formula, system, functional, result
Ti4Mo3, "(10-11) slab, slab thickness ca. 11 Å, Miller indices {433} in the underlying cubic lattice, Hf substitution at the outermost Ti positions", DFT-HSE06, density of states within about 0.2 eV of the Fermi level 0.882 states/eV per atom
NbGe, "(001) film, about 10 Å thick, with Ta for the outermost Nb", MS-PBEl, work function 4.06 eV